DFT results

With GGA-PBEsol, we obtain for Ti2SiO6 in Cc, #9 a density ρ of 2.407 g/cm³, an average distance from each atom to its closest neighbor of 1.707 Å, a unit cell dimension a of 15.29 Å, a lattice parameter b of 5.275 Å, a unit-cell edge length c of 9.763 Å and a conventional unit cell angle β of 129.6 degrees.

Calculations on W2MoCrC3N in P1, #1 with GGA-PBEsol yield a density ρ of 12.13 g/cm³, an average distance from each atom to its closest neighbor of 2.109 Å, a unit cell dimension a of 4.913 Å, a lattice parameter b of 4.914 Å, a unit-cell edge length c of 11.11 Å and a mean separation ⟨d⟩ between nitrogen and its 6 closest neighbors of 2.146 Å.